Calculated properties

At the DFT-r2SCAN level, 2H-niobium(IV) selenide (P6$_{3}$/mmc) shows a bandwidth of hyperbolic dispersion of 0.09 eV, a CIELAB chroma of 10, a L* of 64, an a* of 0.00, a CIE b* of -10 and a lowest principal plasma energy of 1.07 eV.

According to DFT-r2SCAN, Sr$_{3}$Al$_{2}$As$_{4}$ (C2/c) has a modulus of elasticity in shear of 30 GPa and a Young's modulus of 74 GPa.